Calculated properties

Calculations on the etch step (*Ge)2(*GeH)GeH + HCl(g) → (*Ge)(*GeH)GeHCl + *GeH (HCl breaking the Ge-Ge back bond) on Ge(100)-(2×1):H with one H per dimer atom (simulation box with 1.28 nm² in-plane area) with transition-state theory on HSE06-D3(BJ)//r2SCAN+rVV10 (remark: r2SCAN+rVV10 missed its lab check on barriers; a lower path may exist) yield a base-10 logarithm of the reaction rate in s⁻¹ per unoccupied site, starting from the gaseous reactant at 1 Torr and 25 °C of -17.2, a base-10 logarithm of the reaction rate in s⁻¹ per unoccupied site, starting from the gaseous reactant at 1 Torr and 250 °C of -8.4, a base-10 logarithm of the reaction rate in s⁻¹ per unoccupied site, starting from the gaseous reactant at 1 Torr and 600 °C of -3.6, a log10 k (k in s⁻¹, reaction from the adsorbed state, 25 °C) of -11.9 and a log10 k (k in s⁻¹, reaction from the adsorbed state, 250 °C) of -1.6.